{"compound": "Au3Ag8 intermetallic", "system": "film with its surfaces parallel to the (100) planes, approximately 9 Å thick, {510} in cubic notation, with copper replacing the outermost silver", "method": "r2SCAN", "E_vac − EF [eV]": 4.35}
{"compound": "orthorhombic copper germanium sulphide (Cu2GeS3)", "space_group": "#44", "system": "substitutional Se on the Ge site, substituted fraction x = 1/5", "method": "HSE12s", "remark": "doubtful: the average over energy may be far from the value at the Fermi level itself, and can even change the other way", "density of states N(E) averaged over approximately EF ± 0.4 eV [states/eV per atom]": 0.021}
{"compound": "MgLa2CoC", "space_group": "P4/mmm", "method": "HSE12s", "density of states N(E) averaged over approximately EF ± 0.4 eV [states/eV per atom]": 0.544}
{"compound": "orthorhombic Sr2Pd2Ga intermetallic", "space_group": "#43", "system": "(100)-oriented surface, film thickness 7.6 Å", "method": "PET-OMAD-S (machine-learned potential)", "surface energy [J/m^2]": 0.82}